According to r2SCAN meta-GGA, CsLiSeO3·2H2O [Cm] has a cesium 5p occupation number per atom of 6.0, an occupied Cs 5p band center relative to the valence band maximum of -6.71 eV, a hydrogen 1s occupation number per atom of 0.4, an occupied H 1s band center relative to the valence band maximum of -7.00 eV, a selenium 4p occupation number per atom of 2.2 and an occupied Se 4p band center relative to the valence band maximum of -4.38 eV.
At the r2SCAN meta-GGA level, Rb2KYF6 [Fm-3m] shows a fluorine 2p occupation number per atom of 5.7 and an occupied F 2p band center relative to the valence band maximum of -0.58 eV.
At the r2SCAN meta-GGA level, Mg3PdSn [Pmma] shows a palladium 4d occupation number per atom of 9.7, a mean energy of the filled palladium 4d states measured from the Fermi level of -3.38 eV, a tin 5s occupation number per atom of 1.7, a mean energy of the filled tin 5s states measured from the Fermi level of -7.39 eV, a tin 5p occupation number per atom of 3.7 and a mean energy of the filled tin 5p states measured from the Fermi level of -2.95 eV.
According to r2SCAN meta-GGA, Zr6AlO [R-3] has a zirconium 4d occupation number per atom of 3.0, a mean energy of the filled zirconium 4d states measured from the Fermi level of -1.45 eV, an aluminum 3p occupation number per atom of 2.5, a mean energy of the filled aluminum 3p states measured from the Fermi level of -2.11 eV, an oxygen 2p occupation number per atom of 4.8 and a mean energy of the filled oxygen 2p states measured from the Fermi level of -7.11 eV.
According to r2SCAN meta-GGA, CaIrIn2 [Pnma] has an iridium 5d occupation number per atom of 8.3, a mean energy of the filled iridium 5d states measured from the Fermi level of -2.22 eV, an indium 5s occupation number per atom of 1.2, a mean energy of the filled indium 5s states measured from the Fermi level of -5.84 eV, an indium 5p occupation number per atom of 2.3 and a mean energy of the filled indium 5p states measured from the Fermi level of -2.94 eV.
According to r²SCAN+rVV10, K4Sr2TiP4 [Cc] has a potassium 3p occupation number per atom of 6.0, an occupied K 3p band center relative to the valence band maximum of -14.20 eV, a titanium 3d occupation number per atom of 2.8, an occupied Ti 3d band center relative to the valence band maximum of -1.18 eV, a phosphorus 3p occupation number per atom of 4.6 and an occupied P 3p band center relative to the valence band maximum of -1.00 eV.
According to r2SCAN meta-GGA, LaMoN3 [P4mm] has a nitrogen 2p occupation number per atom of 3.9 and a mean energy of the filled nitrogen 2p states measured from the Fermi level of -2.98 eV.
At the r2SCAN meta-GGA level, Hf4ZrMo [C2/m] shows a hafnium 5d occupation number per atom of 3.0, a mean energy of the filled hafnium 5d states measured from the Fermi level of -1.57 eV, a zirconium 4d occupation number per atom of 3.1, a mean energy of the filled zirconium 4d states measured from the Fermi level of -1.35 eV, a molybdenum 4d occupation number per atom of 5.5 and a mean energy of the filled molybdenum 4d states measured from the Fermi level of -1.60 eV.